Computed values

gaseous NHBr⁺, triplet, cation of: bromohydridonitrogen by ωB97X-D3(BJ) (remark: a ground state's spin is unsure) -> ZPE 0.316 eV
gaseous SiMe3(OEt)⁺, doublet, cation of: ethoxytrimethylsilane by ωB97X-D3(BJ) -> ZPE 4.911 eV